LAK on r2SCAN geometries predicts that an O atom (bonded to 1 In, 1 Ga and 2 Zn; 2.54 Å from the defect) at an O vacancy (charge +2; the missing O was bonded to 2 Ga and 2 Zn; nearest metals Ga at 2.1 Å, Zn at 2.2 Å, Zn at 2.3 Å, Ga at 2.4 Å and In at 3.4 Å) in a-InGaZnO4 cooled at a rate of 3 × 10¹² K/s (remark: such values missed their lab check; a learned potential made the glass) has a ¹⁷O C_Q of 0.79 MHz. DD-PBE0 on r2SCAN geometries predicts that an extra Na atom in amorphous HfO2 (charge +1, Fermi level at mid-gap, mean over cells' lowest sites) (remark: not checked against measurements; a learned potential made the glass; the glass settled further in some cells) has a formation energy with μ_Na set to the energy of an isolated Na atom of -2.58 eV. LAK on r2SCAN geometries predicts that an O atom (bonded to 1 In and 3 Zn; 3.96 Å from the defect) at interstitial H (charge +1; as a hydroxyl; nearest metals Zn at 2.4 Å, Zn at 2.4 Å, Zn at 2.5 Å, Zn at 2.6 Å and In at 2.6 Å) in amorphous ternary oxide containing indium and zinc in a mole ratio of 1 to 2 (remark: such values missed their lab check; a learned potential made the glass) has a ¹⁷O C_Q of -1.73 MHz. r2SCAN gives a Zn atom (with a share of the trapped electrons; neighbours O at 2.08 and 2.21 Å; H at 1.69 Å; nearest metal Ga at 2.52 Å; 1.36 Å from the defect) at an O vacancy holding one H (charge -1; as H on metal; the missing O was bonded to 1 Ga and 2 Zn; nearest metals Zn at 1.4 Å, Ga at 1.6 Å, Zn at 2.3 Å, Zn at 3.2 Å and Zn at 3.3 Å) in amorphous ternary oxide containing gallium and zinc in a mole ratio of 1 to 2 (remark: not checked against measurements; a learned potential made the glass; metals trap two of the electrons, and in HSE06 such forms are almost never as stable as charge +1; without the cell's charged background, about 0.2 eV higher per unit of positive charge; with the core hole its sign may differ) an initial-state Zn 1s core-level binding energy shift relative to the Zn average in the defect-free film of 1.00 eV and a ΔEB(Zn 1s, initial state) with respect to the same site in the defect-free cell of 1.11 eV. HSE06 ΔSCF on r2SCAN+rVV10 geometries gives a Zr atom (in C7H12NOZr; bonded to O, N and 5 C, and to 2 O of the surface) of the adsorbed product of the step O-Zr(C5H5)(NMe2)2* + H2O → O-Zr(C5H5)(NMe2)(OH)* + HNMe2 (earlier: ZrCp(NMe2)3 binds at O-H and loses NMe2 as HNMe2) on hydroxylated monoclinic HfO2(-111), with 2.3 terminal OH and 2.3 bridging OH per nm² (coverage 0.76 per nm²) (remark: its lab check passed, but had no case like this; its calibration, in a metal, may not carry over; the product may have lower forms; less sure for a transition metal in a compound) a Zr 3d5/2 BE (vs. E_vac of the adsorbate-free surface, one-point calibration to experiment) of 186.30 eV. ωB97M-V//r2SCAN+rVV10 predicts that the reaction Al* + 3 F* + 3 Hacac(g) → Al vacancy + Al(acac)3(g) + 3 HF(g) at a top Al atom (originally bonded to 6 F) on sixfold-coordinated site on the α-AlF3 (01-12) surface (1.92 nm² cell) (remark: r2SCAN+rVV10 missed its lab check on which materials etch) has an overall energy of reaction per atom etched of 4.18 eV. harmonic transition-state theory on rev-vdW-DF2 predicts that the reaction Al(C2H5)(Cp)* → Al(C2H5)* + (Cp)* on Al/Cu-terminated η2-CuAl(001) (axes b < c < a) (remark: this method missed its lab check on barriers) has a 200 °C forward rate constant, log10(k/s⁻¹) of 12.0, a 300 °C forward rate constant, log10(k/s⁻¹) of 12.1, a 400 °C forward rate constant, log10(k/s⁻¹) of 12.2 and a log10 of the reverse rate constant in s⁻¹ at 300 °C, per site at unit coverages of 7.8. one-shot HSE06 on r2SCAN+rVV10 orbitals and geometries predicts that an isolated slab with 8 metal-atom layers built from bulk P42/nmc Hf0.5Zr0.5O2 in the (001) orientation (indexed on a 3.6 × 3.6 × 5.2 Å cell, Hf and Zr in alternate planes, with 2 H2O taken up on each face per 26 Å² cell) (remark: this method missed its lab check; it may have no barrier to the lower form; sensitive to the arrangement of H; only metastable; the k-mesh can miss a band edge) has an E_vac − E_VBM(bulk) on the side with the higher vacuum level of 6.94 eV and an ionisation potential from the bulk valence band maximum at the lower-vacuum-level face of 6.12 eV. ωB97M-V//r2SCAN+rVV10 predicts that the reaction Ge-H* + Hf(NEtMe)4 → Ge-NEtMe* + HfH(NEtMe)3 (ligand's swap with surface hydrogen) on Ge(100)-(2×1), with one H on each dimer atom (1.28 nm² cell) (remark: not checked against measurements) has an adsorption energy of the reactant before it reacts (negative values mean binding) of -1.02 eV, a ΔE_rxn from the separated reactants to the separated products of 0.72 eV, an energy change from separated reactants to products still adsorbed on the surface of -0.47 eV and an energy needed to release the adsorbed product into the gas phase of 1.18 eV. rev-vdW-DF2 predicts that CH3 adsorbed on the Ru(0001) surface precovered with 2.0 × 10^14 CH2CHCHCH2/cm² (1.02 nm² cell) has an adsorbate net charge from Bader charge analysis of -0.33 e, an adsorption-induced work function change of -0.13 eV and a largest harmonic frequency of the adsorbed species of 2776 cm⁻¹. RPBE predicts that F replacing Cu at the Σ5 [001](310) symmetrical tilt boundary of fcc Cu (one F atom per 0.20 nm² of boundary, pulled along its normal at 0 K with the lateral lattice held, 40-site bicrystal 3.6 Å across at its narrowest with boundaries 12 Å apart, strain counted from the clean bicrystal's length, tension positive) has a normal stress at 0% strain of 0.5 GPa, a normal stress at 3% strain of 4.2 GPa and a normal stress at 6% strain of 7.1 GPa. LAK on r2SCAN geometries predicts that crystalline ZnSe (F-43m) containing 6.25 In_Zn impurities per hundred Zn sites (1.4×10²¹ cm⁻³) (periodic array of neutral dopants, at the undoped r2SCAN lattice, no spin-orbit coupling) (remark: not checked against measurements) has a computed undoped band-gap energy Eg0 of 2.324 eV. LAK on r2SCAN geometries gives a Zn atom (bonded to 3 O; to 4 O without the defect; 2.40 Å from the defect) at an O vacancy with one H 2.8 Å away (charge -1; as H on metal; the missing O was bonded to 3 In; the metals nearest to the vacant site are In at 1.4 Å, Zn at 2.0 Å, Zn at 2.4 Å, In at 2.5 Å and Zn at 3.2 Å) in amorphous ternary oxide containing indium and zinc in a mole ratio of 2 to 1 (remark: such values missed their lab check; a learned potential made the glass; the structure isn't a minimum in HSE06; it may ionize in a larger cell; metals trap two of the electrons, and in HSE06 such forms are almost never as stable as charge +1) a ⁶⁷Zn C_Q of 40.8 MHz. r2SCAN predicts that a Ga atom (neighbours O at 1.77, 1.83, 1.86 and 1.88 Å; nearest metal Ga at 3.03 Å; 2.3 Å from the defect) at interstitial H (charge +1; as a hydroxyl; nearest metals Ga at 2.3 Å, Zn at 2.5 Å, In at 2.6 Å, Ga at 3.0 Å and In at 3.2 Å) in amorphous In-Ga-Zn-O (In:Ga:Zn = 2:3:1) (remark: such values missed their lab check; a learned potential made the glass) has a C_Q(⁷¹Ga) of -12.2 MHz and an EFG tensor asymmetry of 0.28. PBEsol predicts that Mg at the Ru(0001)/O-terminated α-quartz SiO2(0001) coincidence interface (one solute atom per 0.82 nm², matched at 13:4 surface cells, rotated by 13.9°, SiO2 strained by -0.9% and -0.9%) (remark: not checked against measurements; an idealized interface, with no sites tried inside the SiO2; a lower, rearranged form isn't counted) has a lowest segregation energy, referenced to a substitutional site in bulk Ru (negative values favour segregation) of -3.35 eV. LC-ωPBE-D3(BJ)/SMD//B3LYP-D4 predicts that the aqueous-phase hydrolysis of the Si-O linkage by H3O⁺ in the Si(CH3)3-OH cluster representing a low-κ organosilicate dielectric (3 further explicit waters, etchant at 1 mol/L, direct path with no adduct) (remark: this method missed its lab check; probably too high, as the hydronium must stay beside the bond) has a ΔG of the reactant complex vs. separated reactants (25 °C) of 30.9 kJ/mol and a Gibbs energy of the transition state relative to the separated reactants (Si-O forms and Si-O breaks, 25 °C) of 70.8 kJ/mol.